r2SCAN+rVV10 predicts that a near-interface C dangling bond with three Si neighbours at nitrided SiO2 on the (0001) and (000-1) faces of 4H-SiC (0.9 Å into the 4H-SiC from interface 2, the C face, (000-1), of 4H-SiC against nitrided SiO2, total charge 0, reaction: C-H + H′2 → C-H′ + HH′) (remark: one path at one site in one model; the same calculation in HSE06 missed its lab check) has an energy of the initial state relative to the neutral passivated site alone and H2 in the gas of 0.92 eV, an energy of the transition state relative to the neutral passivated site alone and H2 in the gas of 3.37 eV and an energy of the final state relative to the neutral passivated site alone and H2 in the gas of 0.92 eV.